## Al0.25Ga0.75N/Si3N4 heterostructure formed on the polar surfaces of Al0.25Ga0.75N, N vacancy (charge -1; 3.7 Å into the amorphous Si3N4 from the interface at the N face (000-1) of Al0.25Ga0.75N; nearest its centre are Si at 1.1 Å, Si at 2.2 Å and Si at 2.4 Å) in a stack
PBEsol on HSE06 geometries results
remark: atoms' shifts narrowly missed their lab check; one small model of the interface
initial-state N 1s binding-energy shift caused by the defect (one atom 3.4 Å from the defect's centre): -2.04 eV
initial-state N 1s binding-energy shift caused by the defect (one atom 3.5 Å from the defect's centre): -0.68 eV
initial-state N 1s binding-energy shift caused by the defect (one atom 3.6 Å from the defect's centre): -0.39 eV
initial-state Si 2p binding-energy shift caused by the defect (one atom 3.6 Å from the defect's centre): -0.88 eV

## Nb-doped cubic SrTiO3 (Pm-3m) with 12.5% of the Ti sites substituted (2.1×10²¹ cm⁻³), neutral dopants on a regular lattice, r2SCAN cell of the dopant-free crystal, SOC off
LAK on r²SCAN geometries results
remark: not checked against measurements; forms that distort the whole host were lower
dopant scattering potential for electrons (rms matrix element times cell volume, between states 0.80 Å⁻¹ apart and 0.09 eV from the band edge): 39 eV Å³

## GaF3(01-12) at its fivefold site, top Ga atom (originally bonded to 5 F) carrying 3 dmae (the surface has 3 F fewer; dmae = 2-dimethylaminoethoxide), 2.01 nm² cell
r²SCAN+rVV10 results
remark: a state may be metastable
Bader charge of the Ga atom: 2.04 e
total Bader charge of the ligands: -1.33 e
outward displacement of the Ga atom: 2.35 Å
length of the Ga atom's shortest bond to the surface: 1.94 Å
number of the Ga atom's remaining bonds to the surface: 1

## 4H-SiC in P63mc, #186, O–N complex (OC–NC), one C(h) and one C(k) site, total magnetic moment 1 μB in charge state 0 and 0 μB in charge state -1, metastable configuration for charge 0
r²SCAN results
remark: one charge is never the lowest (negative U); it has rearranged away from the named sites; such energies were too low in their lab check
vertical photoionization energy (electron release from charge -1): 0.95 eV
vertical emission energy if radiative (hole capture at charge -1): 1.66 eV

## Mo(110) with no preadsorbed species, band of the symmetric Mo-C stretch of C bonded to three Mo and O (one mode per cell) at the reacting site after the step CoCp(CO)2 → Co(C5H5)(CO)* + CO*, cell covering 1.1 square nanometres
rev-vdW-DF2 results
remark: not checked against measurements; the product may have lower forms
infrared intensity (per cell, field normal to the surface): 0.0 km/mol

## wurtzite AlN in P63mc, Co on Al's site, charge +1, spin 5/2, about C3v symmetry, nucleus: Co with 4 N at 1.90 Å, part of the defect and with the most spin
DD-PBE0 on HSE06 geometries results
net spin on the atom (in its Voronoi cell): 3.160 electrons

## surface reaction SiH4* → SiH3* + H* over CoSi(100) (Co/Si termination) at an acac coverage of 2.6 per nm², 1.56 nm² cell, acac: acetylacetonate
rev-vdW-DF2 results
remark: the barrier may be too high, as the path starts above the reactants' lowest state
Si-H distance in the transition state (breaking bond): 2.41 Å
magnitude of the transition state's imaginary frequency (rigid slab): 433 cm-1
net Bader charge on the adsorbate in the transition state: -0.18 e
zero-point correction to the forward barrier: -0.07 eV

## H-decorated N_Si near the (001) Si–HfO2 interface, at a depth of 2.1 Å in Si, measured from interface 1 between its upper (001) face and HfO2
r²SCAN results
remark: one site in one model; one charge is only metastable; includes a wider rearrangement of the stack; its depth differs with its charge; the same calculation in HSE06 missed its lab check
transition level above valence band of Si (+2/0): -0.04 eV
transition level above valence band of Si (+1/0): -0.45 eV

## an extra Ru atom in amorphous ZnSnO3, Fermi level at mid-gap
r²SCAN+rVV10 on r²SCAN geometries results
remark: not checked against measurements; a learned potential made the glass; the cell was lower at charge +3, which isn't counted; charge or spin leaves the guest in some cells
most stable charge state: 4 e

## Si-O bond breaking by HF2⁻(aq) in SiO2 modeled as a SiF3-OSi(OH)3 cluster, no explicit water beyond the model, etchant concentration 1 mol·L⁻¹, associative mechanism
ωB97M-V/C-PCM//B3LYP-D4 results
remark: this method missed its lab check; with so few waters the separated reactants lie too high, so the etchant seems too reactive
Gibbs energy of the reactant complex relative to the separated reactants (25 °C): -8.6 kJ/mol
Gibbs energy of the first transition state relative to the separated reactants (Si-F forms and H transfer, 25 °C): 2.5 kJ/mol
Gibbs energy of the first intermediate relative to the separated reactants (adduct, 25 °C): -31.9 kJ/mol
Gibbs energy of the second transition state relative to the separated reactants (Si-F forms and H transfer, 25 °C): 27.7 kJ/mol
Gibbs energy of the second intermediate relative to the separated reactants (adduct, 25 °C): -44.8 kJ/mol
Gibbs energy of the third transition state relative to the separated reactants (Si-O breaks, 25 °C): -36.2 kJ/mol

## α-cristobalite SiO2(101) with 4.9 single silanols per nm², band of the antisymmetric Hf-Cl stretch of Cl bonded to Hf (one mode per cell) at the reacting site after the step Zr-O-H* + HfCl4 → Zr-O-HfCl3* + HCl (earlier: ZrCl4 binds at O-H and loses Cl as HCl, then H2O replaces the grafted group's Cl with OH, releasing HCl (three times)), 1.6 nm² cell
rev-vdW-DF2 results
remark: the product may have lower forms
mean length of the stretching bonds: 2.414 Å

## amorphous-phase ZrSiO4, reaction Si-O + H2 → Si-H + H-O of one molecule with one Si-O bond, at one typical 1.65 Å bond of the attacked SiO4 unit, leaving O shared by 1 Si and 2 Zr, its other bonds at 98° and 139° to this one
r²SCAN on r²SCAN+rVV10 geometries results
remark: barely checked against measurements; a learned potential made the glass; probably about 0.2 eV too low, to judge by coupled cluster on molecules; the search is unsure in glasses with a metal; includes the molecule's move from another atom, where it may react more easily; the attacked bond doesn't fully break
activation barrier (from the molecule's lowest state beside the bond): 2.40 eV

## Al(CH3)2Cl* → Al(CH3)Cl* + CH3* on Al/RuAl(100) (Al-terminated substrate, 14.9 added Al/nm²), 1.07 nm² of surface per periodic cell
harmonic transition-state theory on optB88-vdW//rev-vdW-DF2 results
remark: the same calculation in rev-vdW-DF2 missed its lab check on clean surfaces' barriers; the barrier may be too high, as the path starts above the reactants' lowest state; the layer is metastable; no saddle was found on the path; may be too fast, as any rise to the separated fragments isn't counted
log10 of the forward rate constant in s⁻¹ (200 °C): 9.3
log10 of the forward rate constant in s⁻¹ (300 °C): 10.0
log10 of the forward rate constant in s⁻¹ (400 °C): 10.5
log10 of the reaction probability per collision from the gas (300 °C): 0.0

## amorphous In-Ga-Zn oxide (In:Ga:Zn = 2:3:1), O atom (bonded to 1 In and 3 Ga; 3.94 Å from the defect) at interstitial H (charge -1; as H on metal; nearest metals Zn at 1.7 Å, Ga at 2.0 Å, In at 2.2 Å, In at 2.3 Å and Zn at 2.9 Å)
HSE06 on r²SCAN geometries results
remark: such values missed their lab check; a learned potential made the glass; usually not the lowest form at this charge
quadrupole coupling C_Q of ¹⁷O: 2.68 MHz

## bare TiC(100) surface, ordered monolayer of the thiol C10H5F17S (R-SH → RS* + ½ H2, R = 1H,1H,2H,2H-perfluorodecyl), 2-molecule cell, 3.06 molecules/nm²
BEEF-vdW on rev-vdW-DF2 geometries results
remark: not checked against measurements
reaction energy per molecule (from the uncoated surface and the gas, negative if favourable): -1.29 eV
work function of the uncoated surface: 4.65 eV

## gas-phase ion-pair formation e⁻ + BPhCl2 → BCl2⁺ + Ph⁻ + e⁻
PBE0-D3(BJ)//ωB97X-D3(BJ) results
remark: not checked against measurements
thermochemical threshold energy at 0 K: 11.50 eV

## amorphous In-Zn mixed oxide with a molar In-to-Zn ratio of 2:1, Zn atom (bonded to 4 O; 3.72 Å from the defect) at interstitial H (charge -1; as a hydroxyl; nearest metals Zn at 2.4 Å, In at 2.8 Å, In at 2.9 Å, In at 3.0 Å and In at 3.1 Å)
r²SCAN results
remark: such values missed their lab check; a learned potential made the glass; metals trap two of the electrons, and in HSE06 such forms are almost never as stable as charge +1
quadrupole coupling C_Q of ⁶⁷Zn: 16.5 MHz
field-gradient asymmetry η: 0.68

## ZrB2 in P6/mmm, Sn migration by the vacancy mechanism, on Zr's site, paired with a vacancy of Zr
RPBE on r²SCAN geometries results
remark: the same calculation in r2SCAN missed its lab check; may not be converged with the cell's size
activation energy of diffusion at a fixed vacancy concentration: 4.48 eV

## amorphous-phase GeSe, reaction Ge-Se + NH3 → Ge-NH2 + H-Se of one molecule with one Ge-Se bond, cleavage of one 2.43 Å bond selected for a low-lying TS, attacked Ge coordinated to 2 Se and 2 Ge, departing Se to 2 Ge, bond angle 94° at that Se
transition-state theory on r²SCAN+rVV10 results
remark: not checked against measurements; a learned potential made the glass; the highest of 2 saddles; no tunnelling or back reaction
log10 of the prefactor in s⁻¹ (including the zero-point term, 25 °C): 14.8
log10 of the rate constant in s⁻¹ (once the molecule is beside the bond, 400 °C): 3.1
log10 of the rate per bond in s⁻¹ (in equilibrium with the gas at 1 bar, 400 °C): -2.3
log10 of the prefactor in s⁻¹ (including the zero-point term, 400 °C): 13.5
log10 of the rate constant in s⁻¹ (once the molecule is beside the bond, 900 °C): 7.2
log10 of the rate per bond in s⁻¹ (in equilibrium with the gas at 1 bar, 900 °C): 1.2

## InN in the P63mc structure containing 8.9×10²⁰ silicon impurities per cubic centimeter on 2.78% of the indium lattice positions, neutral dopants on a regular lattice, r2SCAN cell of the dopant-free crystal, SOC off
HSE06 on r²SCAN geometries results
remark: this method missed its lab check
Fermi level above the valence band edge: 2.145 eV
rise of the absorption edge: 1.655 eV
optical effective mass of the electrons: 0.384 m_e
unscreened plasma energy: 1.79 eV

## gaseous Mo(CO)2(CNMe), name: dicarbonyl(methyl isocyanide)molybdenum
G0W0@ωB97X-D3(BJ)//ωB97X-D3(BJ) results
remark: not checked against measurements
binding energy of occupied level 7 (counted from the highest, with levels of like energy grouped): 13.8 eV
binding energy of occupied level 8 (counted from the highest, with levels of like energy grouped): 14.2 eV
binding energy of occupied level 9 (counted from the highest, with levels of like energy grouped): 16.0 eV
binding energy of occupied level 10 (counted from the highest, with levels of like energy grouped): 17.1 eV
binding energy of occupied level 11 (counted from the highest, with levels of like energy grouped): 18.2 eV
binding energy of occupied level 12 (counted from the highest, with levels of like energy grouped): 24.4 eV

## Ge–Si bond oxidation in Ge(OH)3-SiH3 (SiGe cluster model) by aqueous H2SO5, 3 additional explicit water molecules, 1 M preassociated etchant, stepwise oxidation
ωB97M-V/C-PCM//B3LYP-D4 results
remark: this method missed its lab check; ωB97M-V's barriers for Ge and SiGe are far above those from measured etch rates
Gibbs energy barrier at 25 °C (largest rise from the reactants or any minimum reached first): 74.4 kJ/mol
log10 of the Eyring rate per bond in s⁻¹ (25 °C, 1 mol/L of preassociated etchant): -0.2

## amorphous Ga-Zn mixed oxide with a molar Ga-to-Zn ratio of 1:5, Zn atom (bonded to 4 O; 3.63 Å from the defect) at an O vacancy holding one H (charge +1; as H on metal; the missing O was bonded to 1 Ga and 3 Zn; nearest metals Ga at 1.7 Å, Zn at 2.0 Å, Zn at 2.3 Å, Zn at 2.4 Å and Zn at 3.4 Å)
r²SCAN results
remark: not checked against measurements; a learned potential made the glass; without the cell's charged background, about 0.2 eV higher per unit of positive charge; with the core hole its sign may differ
initial-state Zn 1s binding-energy shift (relative to its element's mean in the defect-free film): -0.18 eV
initial-state Zn 1s binding-energy shift (relative to the same atom without the defect): 0.03 eV

## amorphous In-Ga mixed oxide with a molar In-to-Ga ratio of 2:1, O atom (bonded to 2 In and 2 Ga; 3.37 Å from the defect) at an O vacancy (charge 0; the missing O was bonded to 2 In and 1 Ga; nearest metals Ga at 1.5 Å, In at 1.9 Å, In at 2.4 Å, In at 3.2 Å and Ga at 3.3 Å)
r²SCAN results
remark: not checked against measurements; a learned potential made the glass; with the core hole its sign may differ
initial-state O 1s binding-energy shift (relative to its element's mean in the defect-free film): 0.12 eV
initial-state O 1s binding-energy shift (relative to the same atom without the defect): 0.06 eV

## reaction Ni(iPr-amd)* + H* → Ni* + HiPr-amd* on Ni/Si-terminated NiSi(010) (axes b < a < c), HiPr-amd: N,N'-diisopropylacetamidine, iPr-amd: N,N'-diisopropylacetamidinate
RPBE//rev-vdW-DF2 results
remark: may include a sideways shift of the top layer, which this method favours
activation barrier from the separately adsorbed reactants: 1.29 eV

## amorphous Ga-Zn mixed oxide with a molar Ga-to-Zn ratio of 1:2, H atom (of a hydroxyl; nearest O at 1.038 and 1.42 Å; its O has Zn at 1.92 Å (which has 4 O), Zn at 2.01 Å (4 O), Zn at 2.09 Å (5 O)) at interstitial H (charge -1; as a hydroxyl; nearest metals Zn at 2.2 Å, Zn at 2.4 Å, Zn at 2.4 Å, Zn at 2.5 Å and Zn at 2.6 Å)
HSE06 on r²SCAN geometries results
remark: such values missed their lab check, which had only other elements; a learned potential made the glass; metals trap two of the electrons, and in HSE06 such forms are almost never as stable as charge +1; includes a lasting rearrangement of the glass
quadrupole coupling C_Q of ²H: 0.118 MHz
field-gradient asymmetry η: 0.18

## amorphous InGaZnO_x (In/Ga/Zn molar ratio 3/2/1), O atom (bonded to 2 In and 2 Ga; 2.51 Å from the defect) at an O vacancy holding one H (charge -1; as H on metal; the missing O was bonded to 2 In and 2 Ga; nearest metals Ga at 1.7 Å, Ga at 1.9 Å, In at 2.9 Å, In at 3.4 Å and In at 3.4 Å)
HSE06 on r²SCAN geometries results
remark: such values missed their lab check; a learned potential made the glass; it may ionize in a larger cell; metals trap two of the electrons, and in HSE06 such forms are almost never as stable as charge +1; includes a lasting rearrangement of the glass
quadrupole coupling C_Q of ¹⁷O: 3.47 MHz

## ordered Hf0.5Zr0.5O2 in Pc, #7, Y–N complex (YZr–NO), ordered alloy, lowest-energy configuration for each charge state
HSE results
remark: not checked against measurements
relaxation volume (charge +1, Fermi level at the valence band top): 11.4 Å³
relaxation volume (charge +1, Fermi level at the conduction band bottom): 13.2 Å³

## monoclinic HfO2 in P21/c, N on O's site next to S on O's site, charge 0, spin 1/2, on the O site with 4 Hf at a mean 2.20 Å and the O site with 3 Hf at a mean 2.08 Å, about C1 symmetry, nucleus: Hf with 6 O at 2.04 to 2.25 Å and 1 N at 2.33 Å, 2.33 Å from the atom with the most spin
DD-PBE0 on HSE06 geometries results
remark: this charge is never the stable one
net spin on the atom (in its Voronoi cell): 0.038 electrons

## clean ZnS(110) in the B3 (zinc-blende) structure, etch step *Zn + *SH + HCl(g) → *Zn-Cl + H2S(g) (HCl turning SH into H2S; once the site has reacted with 1 HCl), simulation cell with a 1.22 nm² cross-section parallel to the surface
r²SCAN+rVV10 results
remark: not checked against measurements; a better way to the gas may need less; the product is barely a minimum
desorption energy of the gaseous product: 0.17 eV

## gaseous ZnH(SH), name: hydrido(sulfanyl)zinc
binary-encounter-Bethe (BEB) theory on G0W0 levels//ωB97X-D3(BJ) results
remark: this method missed its lab check
peak total electron-impact ionization cross section: 7.74 Å²

## reaction Pt(acac)2(g) + 4 chd(g) → Pt(s) + 2 Hacac(g) + 4 C6H6(g) + 3 H2(g), Hacac: acetylacetone (enol), acac: acetylacetonate, chd: 1,3-cyclohexadiene
rev-vdW-DF2 results
remark: this method missed its lab check, putting depositions too far uphill
electronic reaction energy: -2.41 eV
reaction free energy with each gas at 1 bar (200 °C): -5.52 eV
reaction free energy with each gas at 1 bar (300 °C): -6.03 eV
reaction free energy with each gas at 1 bar (400 °C): -6.54 eV